Simulation summary

Formula  Symmetry  Case  Theory  Remark  Result
InAlAsSb  R3m  neutral In vacancy, 28-atom cell  PBE+D3(BJ)  doubtful: the moment doesn't fit the electron count, so bands are partly filled on this k-mesh  net spin moment of the cell 1.498 μB; largest spin moment on one atom 0.658 μB
4H-SnS2  P6_3mc, hexagonal  substitutional P impurity at the S site (site 2 of 2), 1 of 16 replaced  PBE+D3(BJ)  doubtful  net spin moment of the cell 0.999 μB
ordered Cd0.4Zn0.6S  Cm, monoclinic  substitutional Ga impurity at the Cd site (site 1 of 2), 1 of 6 replaced  GGA-PBE  doubtful: the moment doesn't fit the electron count, so bands are partly filled on this k-mesh  net spin moment of the cell 0.778 μB; largest spin moment on one atom 0.166 μB
alpha-quartz GeO2  P3_121, trigonal  neutral Ge vacancy, 27 atoms per supercell  PBE+D3(BJ)  -  net spin moment of the cell 4 μB; largest spin moment on one atom 0.824 μB
BN  -  substitutional C impurity at the N site in a sheet, 1 of 16 replaced  GGA-PBE  -  net spin moment of the cell 1 μB; largest spin moment on one atom 0.184 μB
RbCuO  I4/mmm, tetragonal  substitutional N impurity at the O site, doped with 25% nitrogen  PBE+U+D3(BJ)  -  net spin moment of the cell 1 μB; largest spin moment on one atom 0.517 μB
ordered Ge1.5Si1.5N4  P-6, hexagonal  substitutional O impurity at the N site (next to 3 Ge), doped with 6.25% oxygen  DFT-LDA  doubtful  net spin moment of the cell 0.004 μB; largest spin moment on one atom 0.000 μB
Tl6SeI5  Imm2, orthorhombic  far configuration  r²SCAN+rVV10  doubtful  net spin moment of the cell 0.000 μB; largest spin moment on one atom 0.000 μB; interaction energy of the pair (negative for attraction) -0.230 eV
AgTcO4  I41/a  neutral Ag vacancy, 24-atom cell  DFT-LDA  -  net spin moment of the cell 0.999 μB; largest spin moment on one atom 0.188 μB
YTiAl2O6  R3, rhombohedral  substitutional Pb impurity at the Al site (site 1 of 2), doped with 25% lead  B3LYP  -  net spin moment of the cell 1 μB
GeCrTe3  -  substitutional Ga impurity at the Cr site in a sheet, 1 of 6 replaced  rSCAN  -  net spin moment of the cell 15 μB; largest spin moment on one atom 3.242 μB
Ag5PS4Cl2  Amm2, orthorhombic  substitutional As impurity at the S site (4-fold site), 1 of 12 replaced  GGA-PBEsol  doubtful  net spin moment of the cell 0.468 μB; largest spin moment on one atom 0.064 μB